Simulation summary

compound & symmetry & case & theory & remark & result \\
\hline
BaAu3In3 & Pmmn & - & r2SCAN & - & density of states within about 0.4 eV of the Fermi level 0.374 states/eV per atom \\
TaNbMo2C2 & P3m1 & neutral C vacancy (next to 3 Mo and 3 Nb), 24-atom cell & r2SCAN & - & density of states within about 0.4 eV of the Fermi level 0.510 states/eV per atom \\
Zr$_{4}$ZnGa & I422 & - & r2SCAN+rVV10+SOC & - & density of states within about 0.4 eV of the Fermi level 0.937 states/eV per atom \\
Ru$_{4}$Cu$_{3}$Al$_{7}$ & P4/mmm & gallium atom occupying an aluminum lattice site (Ga$_{Al}$) (site 3 of 4), dopant: Ga, 14.3% & OFR2 & - & density of states within about 0.4 eV of the Fermi level 0.353 states/eV per atom \\
La$_{2}$Ni$_{9}$Si & Cmmm & neutral nickel monovacancy (V$_{Ni}$) (site 2 of 4), simulation box of 36 atoms & r2SCAN+rVV10 & - & density of states within about 0.4 eV of the Fermi level 0.849 states/eV per atom \\
Sr$_{2}$Rh$_{3}$CuGa$_{4}$ & P$\bar{4}$m2 & neutral rhodium on the gallium site (Rh$_{Ga}$) (site 3 of 3), simulation box of 30 atoms & PBEsol & - & density of states within about 0.4 eV of the Fermi level 0.545 states/eV per atom \\
MgLaSn & I4/mmm & - & r2SCAN & doubtful: the average over energy may be far from the value at the Fermi level itself, and can even change the other way & density of states within about 0.4 eV of the Fermi level 0.451 states/eV per atom \\
Mg4Pd5Cu & P4/mmm & Ag substituting for Pd (next to 4 Cu, 4 Mg and 6 Pd), 1 in 20 & vdW-DF2 & - & density of states within about 0.4 eV of the Fermi level 0.333 states/eV per atom \\
Hf2TiN3 & P21/m & Zr substituting for Hf (site 1 of 2), 25% Zr & rMS-RPBEl & - & density of states within about 0.4 eV of the Fermi level 0.351 states/eV per atom \\
tungsten digermanide & I4/mmm & - & r2SCAN & - & density of states within about 0.4 eV of the Fermi level 0.226 states/eV per atom \\
BaPd$_{5}$Au$_{7}$ & Imm2 & - & r2SCAN+SOC & - & density of states within about 0.4 eV of the Fermi level 0.473 states/eV per atom \\
AuSb$_{2}$F$_{12}$ & P$\bar{1}$ & - & LDA & - & density of states within about 0.4 eV of the Fermi level 0.188 states/eV per atom \\
LiYbCu$_{2}$P$_{2}$ & P$\bar{3}$m1 & - & BEEF-vdW & - & density of states within about 0.4 eV of the Fermi level 0.079 states/eV per atom \\
In$_{6}$As$_{5}$Sb & P$\bar{1}$ & neutral lithium interstitial (Li$_{i}$), simulation box of 24 atoms & r2SCAN & - & density of states within about 0.4 eV of the Fermi level 0.391 states/eV per atom \\
FeCo2Ga & Fm-3m & Ag substituting for Ga, 1 in 8 & PBEsol & - & density of states within about 0.4 eV of the Fermi level 0.516 states/eV per atom; spin polarisation near the Fermi level -7.49 %; net spin moment of the cell 38.79 μB; largest spin moment on one atom 2.762 μB \\
Hf4CrN3 & P63/mmc & Ti substituting for Hf (3-fold site), 4.17% Ti & TASK & - & density of states within about 0.4 eV of the Fermi level 0.374 states/eV per atom; spin polarisation near the Fermi level 18.55 %; net spin moment of the cell 16.33 μB; largest spin moment on one atom 3.417 μB \\
NbIr3 & Pm-3m & - & r2SCAN & - & density of states within about 0.4 eV of the Fermi level 0.381 states/eV per atom \\
LaYAsSb & R3m & neutral lanthanum on the yttrium site (La$_{Y}$), simulation box of 28 atoms & r2SCAN & - & density of states within about 0.4 eV of the Fermi level 0.119 states/eV per atom \\
CaYSeS & R3m & neutral Y interstitial, 28-atom cell & r2SCAN+D3(BJ)-ATM+SOC & - & density of states within about 0.4 eV of the Fermi level 0.329 states/eV per atom \\
infinite-layer CaCuO$_{2}$ & - & tin atom occupying a copper lattice site (Sn$_{Cu}$), dopant: Sn, 25% & HSE06 & - & density of states within about 0.4 eV of the Fermi level 0.178 states/eV per atom \\
AgCu2I4 & P-42m & neutral Cu vacancy, 28-atom cell & HSE06 & - & density of states within about 0.4 eV of the Fermi level 0.736 states/eV per atom \\
Sc2PdAg & Fm-3m & neutral Pd vacancy, 32-atom cell & MS-B86bl & - & density of states within about 0.4 eV of the Fermi level 0.746 states/eV per atom \\
Ti3Ni & P4/mmm & - & PBEsol & - & density of states within about 0.4 eV of the Fermi level 1.140 states/eV per atom \\
Ti$_{6}$VSb$_{2}$ & P$\bar{6}$2m & tin atom occupying an antimony lattice site (Sn$_{Sb}$), 1 out of 6 & HSE06 & - & density of states within about 0.4 eV of the Fermi level 0.684 states/eV per atom \\
HfTi2N & Cmmm & - & HSEsol & - & density of states within about 0.4 eV of the Fermi level 0.324 states/eV per atom \\
YPd$_{2}$Si & Pnma & - & rMS-RPBEl & - & density of states within about 0.4 eV of the Fermi level 0.399 states/eV per atom \\
Y5Ru2Ga & Fmmm & Ge substituting for Ga, 1 in 4 & r2SCAN & - & density of states within about 0.4 eV of the Fermi level 0.736 states/eV per atom \\
AuCu$_{3}$ & I4/mmm & cadmium atom occupying a copper lattice site (Cd$_{Cu}$) (site 1 of 2), 1 out of 24 & LDA & - & density of states within about 0.4 eV of the Fermi level 0.281 states/eV per atom \\
Rh$_{2}$Al$_{5}$ & P6$_{3}$/mmc & silver atom occupying a rhodium lattice site (Ag$_{Rh}$) (9-fold site), 1 out of 8 & HSE06 & - & density of states within about 0.4 eV of the Fermi level 0.214 states/eV per atom \\
Ni$_{4}$Al & C2/m & - & r2SCAN+rVV10 & - & density of states within about 0.4 eV of the Fermi level 1.255 states/eV per atom \\
Fe4Co3Pd & I4/mmm & - & r2SCAN & doubtful: it relaxed to a cell whose proportions differ from the given one's by over 8% & density of states within about 0.4 eV of the Fermi level 0.682 states/eV per atom; spin polarisation near the Fermi level -61.92 %; largest spin moment on one atom 3.171 μB \\
Au$_{4}$Sn$_{2}$Sb & P2$_{1}$/m & - & r2SCAN & - & density of states within about 0.4 eV of the Fermi level 0.399 states/eV per atom \\